Q: What does ωB97M-V//ωB97X-D3(BJ) give for electron-impact dissociative attachment of SnCl2I2 gas forming SnClI2 and Cl⁻ (remark: not checked against measurements)?
A: The thermodynamic threshold energy at 0 K is -0.13 eV.

Q: What does r2SCAN ΔSCF on r2SCAN+rVV10 geometries give for a C atom (bonded to H, 2 C and Hf; one of 5 alike) of intact adsorbed HfCp(NMe2)3 on bare W(110) (coverage 0.88 per nm²) (remark: its lab check passed, but had no case like this; the hole is probably overscreened in this small cell; a charge-transfer final state, so the main line may lie higher)?
A: The binding energy of the C 1s photoemission line (zero at the Fermi level, calibrated using one measured line) is 285.21 eV.

Task: estimate the CCSD(T)//PBE0-D3(BJ) result for the gas-phase reaction BH3(NH3) → BH3 + NH3.
Answer: DH_298 (bond dissociation enthalpy) 113.7 kJ/mol

Q: What does r2SCAN+rVV10 give for one CO2 molecule in amorphous Si40O40N18C10H14 cell representing SiOCN with 11 at.% H (at one cell's bottleneck, in a ring of 8 Si, 2 C, 1 N and 5 O atoms, centred 1.86 Å from the nearest atom of the undisturbed glass, closest contact C to H 2.35 Å, at the transition state) (remark: the glass is a bond-switching model; for the intact gas, which may also react with the glass)?
A: The QTAIM charge of the molecule is -0.06 e, the longest molecular bond length is 1.171 angstrom, the largest single-atom displacement of the glass network is 1.23 angstrom and the glass deformation energy E_def is 0.49 eV.

Task: estimate the r2SCAN-D4//PBE0-D3(BJ) result for the gas-phase reaction BCl2(Me-amd) → BCl(Me-amd) + Cl (Me-amd: N,N'-dimethylacetamidinato) (remark: not checked against measurements).
Answer: DH_298 (bond dissociation enthalpy) 422.1 kJ/mol

Q: What does harmonic transition-state theory on r2SCAN+rVV10//rev-vdW-DF2 give for the reaction Ir(C2H4)(CO)3* → Ir(CO)3* + C2H4* on Ir(111) (remark: the same calculation in rev-vdW-DF2 missed its lab check on barriers; an earlier saddle may be higher)?
A: The log10 of the site-normalized backward rate constant in s⁻¹ at unit coverages, 300 °C is 4.9.

Q: What does DFT-r2SCAN give for a Zn atom (bonded to 6 O; to 4 O without the defect; 3.44 Å from the defect) at an O vacancy (charge +2; the missing O was bonded to 1 In and 3 Zn; nearest metals Zn at 2.1 Å, In at 2.2 Å, Zn at 2.7 Å, Zn at 2.8 Å and Ga at 3.3 Å) in low-density amorphous InGaZnO4 (5.53 g/cm³) (remark: such values missed their lab check; a learned potential made the glass)?
A: The ⁶⁷Zn quadrupole coupling C_Q (eQV_zz/h) is 19.8 MHz and the asymmetry parameter of the nuclear quadrupole interaction is 0.26.

Task: estimate the harmonic transition-state theory on r2SCAN+rVV10//rev-vdW-DF2 result for the NH3* + F* -> NH2* + HF* step on the Al-terminated Al3Ta(110) slab (remark: the same calculation in rev-vdW-DF2 missed its lab check on barriers).
Answer: log10 of the site-normalized backward rate constant in s⁻¹ at unit coverages, 300 °C 8.6

Task: estimate the transition-state theory on r2SCAN+rVV10 result for MoCl5 adsorbed on a full inhibitor layer of bis(dimethylamino)dimethylsilane (bound by SiMe2(NMe2)2 + H* → SiC4H12N* + C2H7N; 2.0 per nm²), less one molecule per cell, on amorphous TiO2 with 4.1 OH/nm² (slab cell with a surface area of 1.46 nm²) (remark: not checked against measurements; one patch of a glass that a learned potential made; with estimated vibrations).
Answer: Arrhenius activation energy of molecular desorption at 400 °C 1.53 eV, log10 of the desorption prefactor of the molecularly adsorbed species in s⁻¹ at 400 °C 17.7, log10 of the molecular desorption rate constant in s⁻¹ at 250 °C 2.9, log10 of the molecular desorption rate constant in s⁻¹ at 400 °C 6.2 and log10 of the molecular desorption rate constant in s⁻¹ at 550 °C 8.3

Task: estimate the RPBE//rev-vdW-DF2 result for the reaction 1/2 [Cu(Me-amd)]2(g) + 3 Al(CH3)3(g) → CuAl2(s) + Al(Me-amd)(CH3)2(g) + 7 CH3(g) (Me-amd: N,N'-dimethylacetamidinate) (remark: this method missed its lab check, putting depositions too far uphill).
Answer: reaction energy (electronic) 9.45 eV, reaction free energy at 200 °C with each gas at 1 bar 6.00 eV, reaction free energy at 300 °C with each gas at 1 bar 5.40 eV and reaction free energy at 400 °C with each gas at 1 bar 4.81 eV

Task: estimate the LC-ωPBE-D3(BJ)/SMD//B3LYP-D4 result for the solution-phase reaction H3PO4 + Si(OH)(OSiH3)(NHSiH3)2 → Si(OH)(NHSiH3)2(OP(O)(OH)2) + SiH3(OH) (solvent: water) (in pure water, 1 M undissociated molecules, continuum solvation only) (remark: checked against only a few measurements).
Answer: change in Gibbs energy on reaction at 25 °C 2.4 kJ/mol

Task: estimate the DFT-HSE06 result for an Al atom (bonded to 4 O at 1.78 to 1.88 Å; 2.0 Å from the defect's centre; 4.9 Å into the amorphous Al2O3 from the interface at the Ga face (0001) of Al0.25Ga0.75N) at an O vacancy (charge 0; 3.9 Å into the amorphous Al2O3 from the interface at the N face (000-1) of Al0.25Ga0.75N) in a stack of Al2O3 on Al0.25Ga0.75N(0001) (remark: one small model of the interface; the glass has partly ordered).
Answer: net charge on Al from ground-state IAO population analysis 1.18 e